[GGA-PBEsol] tetragonal (P42/nmc) HfO2 with Ba on 6.25% of the cation sites and compensating vacancies on 3.12% of the O sites, stress-free, one quasi-random Hf30Ba2O62 cell (remark: not checked against measurements; the tetragonal cell is distorted, and is tetragonal only on average): pseudocubic lattice parameter, shortest axis = 5.095 Å, intermediate axis length of the pseudocubic unit cell = 5.120 Å, long-axis lattice parameter of the pseudocubic cell = 5.181 Å
[r²SCAN] WO3 (P21/c), P on O's site, on the 4e site with 2 W neighbours at a mean 1.97 Å (remark: this charge state isn't settled): closest phosphorus–oxygen distance, charge state +2 = 1.64 Å, P off-site displacement, q = +2 = 1.58 Å
[r²SCAN+rVV10] clean (101̄0) surface of Al₀.₂₅Ga₀.₇₅N, reaction Ga(CH3)3(g) → Ga(CH3)2* + CH3* (dissociative adsorption; Ga(CH3)2 goes to the N atom and CH3 to the Ga atom) at two bonded surface atoms (bare Ga and bare N), 1.29 nm² cell (remark: one random arrangement of the alloy): interatomic distance of the newly created Ga-N bond in the reaction product = 1.91 Å, interatomic distance of the newly created C-Ga bond in the reaction product = 1.97 Å
[GGA-PBEsol] wurtzite Al0.75Sc0.25N with Zn on 8.33% of the cation sites and O on 8.33% of the anion sites, stress-free, one quasi-random Al32Sc12Zn4N44O4 cell, single domain (remark: not checked against measurements): elastic constant C11 = 295 GPa, elastic constant C12 = 142 GPa, elastic constant C13 = 124 GPa, elastic constant C33 = 211 GPa, elastic constant C44 = 90 GPa
[r²SCAN ΔSCF on r²SCAN+rVV10 geometries] clean a-InGaZnO₄ slab, Si atom (in Cl2HSi; bonded to H and 2 Cl, and to O of the surface) of reacted SiHCl3 (split into Cl2HSi (on O and Zn) and Cl (on Ga)), coverage 0.86 per nm² (remark: not checked against measurements; one small patch, and a learned potential made the glass; other products may be lower): Si 2p3/2 core-level shift relative to Si bonded to H and 3 Cl in gas-phase SiHCl₃ = -0.89 eV, initial-state part of the Si 2p3/2 shift (relative to Si bonded to H and 3 Cl in gaseous SiHCl3) = 0.04 eV, final-state (screening) part of the Si 2p3/2 shift (relative to Si bonded to H and 3 Cl in gaseous SiHCl3) = -0.93 eV
[ωB97X-D3(BJ)] gaseous AlCl(PH3), name: chloro(phosphine)aluminium: zero-point energy E_ZP = 0.743 eV, lowest harmonic vibrational frequency = 91 1/cm, largest harmonic wavenumber = 2499 1/cm
[r²SCAN] amorphous SiO2 with 4.1 Si-CH3 per nm², recoil ejection of CH3 from the surface, kick along the outward normal to the group CH3 as a whole, which has 1 C-Si bond to the surface and whose C lies 0.82 Å below the highest atom, 1.45 nm² cell at 0 K (remark: a learned potential made the glass): length of the C-Si bond anchoring it to the surface prior to recoil = 1.84 Å, mean C-H bond length within the group (before the kick) = 1.09 Å, net charge of the group from Bader analysis before the impulse = -0.65 e, q_Bader of the kicked C (before the kick) = -0.78 e, average Bader charge on the bonded Si neighbours prior to recoil = 3.10 e
[one-shot HSE06 on r²SCAN+rVV10 orbitals and geometries] a free-standing (110) film of 3 cation layers cut from rutile (P42/mnm) SnO2, bare (remark: not checked against measurements): surface energy γ (mean of both faces) = 1.29 J/m^2, energy above the bulk P42/mnm rutile phase = 579.1 meV per cation
[r²SCAN on HSE06 geometries] monoclinic HfO₂ (P2₁/c), Mo incorporated on the Hf sublattice, charge -2, spin 1, about C1 symmetry, nucleus: O with 2 Hf at 1.98 to 2.07 Å and 1 Mo at 2.17 Å, 2.17 Å from the atom with the most spin (remark: this charge is never the stable one): eQV_zz/h at the ¹⁷O nucleus = -1.69 MHz, net unpaired spin inside the atomic Voronoi polyhedron = 0.029 electrons
[ωB97M-V/C-PCM//B3LYP-D4] the aqueous cleavage of the Ge-H bond of GeH2(SiH3)-H (a cluster model of SiGe) by water, 3 further explicit waters, in pure water, direct path with no adduct (remark: this method missed its lab check; ωB97M-V's barriers for Ge and SiGe are far above those from measured etch rates): Gibbs free energy of activation ΔG‡ at 25 °C for the greatest climb from the reactants or any previously reached minimum = 200.5 kJ mol⁻¹, log10 of the reaction rate per bond in 1/s from the Eyring equation for pure water at 25 °C = -22.3
[scalar-relativistic LDA] isolated system of one neutral molybdenum atom and one neutral lead atom, lowest electronic state found, relative to the separate atoms (remark: not checked against measurements; lacks spin-orbit coupling, which matters here): interaction energy at a separation of 1.8 Å = 8.376 eV, interaction energy at a separation of 2 Å = 1.611 eV, interaction energy at a separation of 2.2 Å = -1.121 eV, interaction energy at a separation of 2.4 Å = -2.050 eV, interaction energy at a separation of 2.6 Å = -2.412 eV
[a collision-limit estimate on PBE0-D3(BJ)] gas-phase reaction NI2 → NI + I (remark: not checked against measurements): log10 of the upper-bound first-order rate constant (s⁻¹) in the high-pressure limit at 200 °C = 1.5, log10 of the upper-bound first-order rate constant (s⁻¹) in the high-pressure limit at 300 °C = 4.0, log10 of the upper-bound first-order rate constant (s⁻¹) in the high-pressure limit at 400 °C = 5.7